First-principles data

## FeCoB2 (Pmc21)
r²SCAN + spin-orbit coupling results
magnetocrystalline anisotropy K: 0.068 MJ/m³
magnetocrystalline anisotropy (MCA): 0.013 meV per magnetic atom

## Sr2RhTaO6 (I4/m), W on Ta's site
r²SCAN with HSE06 band edges results
0–0 transition energy for hole capture starting from charge state 0: 2.33 eV
relaxation energy for hole capture in charge state 0: 0.40 eV
average phonon energy for hole capture in charge state 0: 59 meV
luminescence band maximum for radiative capture of a hole by the defect with charge 0: 1.93 eV
emission bandwidth at room temperature for hole capture by a center of charge 0: 0.40 eV

## Im-3m Mo(100)/Ia-3 In2O3(100) interface
r²SCAN+rVV10 results
remark: this method failed a lab check: work of separation
work of separation per unit area: 2.86 J/m²

## P21/c Ag2SiS3(001)/F-43m InSb(100) interface
r²SCAN+rVV10 with HSE06 band edges results
remark: this method missed its lab check
CBO (Ag2SiS3 relative to InSb): 0.74 eV

## Ga5Mn2Ti4 (P2/m)
r²SCAN results
C44: 24.3 GPa
C35: -0.4 GPa

## Na2Au2UTe4 (C2/m)
r²SCAN+rVV10 results
mean Bader atomic volume of sodium: 10.2 Å^3
mean Bader atomic volume of gold: 24.4 Å^3
mean Bader atomic volume of uranium: 21.9 Å^3
mean Bader atomic volume of tellurium: 39.8 Å^3

## AgGe4La2Pt (Amm2)
r²SCAN results
V_zz(Pt): 2.54 ×10²¹ V/m²
Pt-site field-gradient asymmetry parameter: 0.74

## AuIr2La4 (Pnma), 197Au Mössbauer effect
r²SCAN results
quadrupolar splitting for Au: 0.54 mm/s
V_zz(Au): 5.13 ×10²¹ V/m²
Au-site field-gradient asymmetry parameter: 0.07

## Co3IrSb12 (R-3), 193Ir Mössbauer spectrum
r²SCAN results
quadrupolar splitting for Ir: -0.50 mm/s
V_zz(Ir): -3.26 ×10²¹ V/m²
Ir-site field-gradient asymmetry parameter: 0.00

## AlNOZn (Pmc21)
r²SCAN with HSE06 band edges results
n-type Fermi-level limit below the conduction band edge: 0.71 eV

## cubic indium phosphide (F-43m), phosphorus monovacancy
HSE results
remark: further charges may be stable
trap level E_t − E_v (-/+): 1.06 eV
trap depth E_c − E_t (-/+): 0.35 eV

## CrGa2Ti5 (P-4m2)
r²SCAN + spin-orbit coupling results
magnetocrystalline anisotropy K: 0.055 MJ/m³
magnetocrystalline anisotropy (MCA): 0.043 meV per magnetic atom

## MoO8RbS2 (P-3), calculated at 300 K
r²SCAN+U results
percent of heat-carrying phonon scattering due to four-phonon processes: 19
percentage of lattice thermal conductivity from wave-like tunnelling: 14

## AgC2Cs2O6 (C2/m)
r²SCAN shifted to the HSE06 gap results
direct optical absorption coefficient α at λ = 589 nm: 43 per μm

## inverse spinel Zn2SnO4 (Imma), Al on Zn's site, site 4c at 0.25 0.25 0.25, in the growth that favours it most
r²SCAN with HSE06 band edges results
remark: further charges may be stable
energy of formation for net charge 0 with the electron chemical potential at the VBM: 0.55 eV

## P-31m Ta2N(10-10)/P3121 GaPO4(10-10) interface
r²SCAN+rVV10 results
remark: this method failed a lab check: work of separation
work of separation per unit area: 1.89 J/m²